half-Heusler NiErSb (F-43m, #216) by DFT-r2SCAN -> main Raman peak position 180 cm-1, percent area of the most intense Raman band 85, Raman scattering efficiency of the most intense mode 9600 ×10⁻⁹ per cm per sr, Raman scattering efficiency dS/dΩ summed over all modes 11000 ×10⁻⁹ per cm per sr, average high-frequency dielectric constant ε<sub>∞</sub> 16.60
C<sub>8</sub>H<sub>16</sub>Au<sub>2</sub>N<sub>8</sub>Zn (C2/m, #12), mobile electrons by r2SCAN with spin–orbit coupling -> Seebeck coefficient at 900 K and a carrier concentration of 1e+18 cm⁻³ -654 uV/K, Seebeck coefficient at 900 K and a carrier concentration of 1e+19 cm⁻³ -455 uV/K, Seebeck coefficient at 900 K and a carrier concentration of 1e+20 cm⁻³ -256 uV/K, Seebeck coefficient at 900 K and a carrier concentration of 1e+21 cm⁻³ -50 uV/K